## 2×1 reconstruction of Si(100) saturated with one Cl per dimer atom, compared against amorphous SiO₂ carrying 4.1 OH per nm², initial uptake of AsH3 with no inhibitor, precursor pressure of 10 Pa
transition-state theory on HSE06-D3(BJ)//r²SCAN+rVV10 (no better than guessing on published processes) results
remark: r2SCAN+rVV10 missed its lab check on sticking probabilities; first steps on ideal surfaces, not a film's selectivity; one patch of a glass that a learned potential made; the limits are for a further step that takes 1 s or no time; the slab has a lower form; this approach missed its lab check on selectivity
decadic logarithm of the rate of uptake on Cl-terminated Si normalised to that on SiO₂ (lower bound, 400 °C): 6.2
decadic logarithm of the rate of uptake on Cl-terminated Si normalised to that on SiO₂ (lower bound, 500 °C): 5.3
decadic logarithm of the rate of uptake on Cl-terminated Si normalised to that on SiO₂ (lower bound, 600 °C): 4.7
log10 uptake rate ratio (Cl-terminated Si/SiO₂, 400 °C, upper bound): 10.7
log10 uptake rate ratio (Cl-terminated Si/SiO₂, 500 °C, upper bound): 9.3
log10 uptake rate ratio (Cl-terminated Si/SiO₂, 600 °C, upper bound): 8.2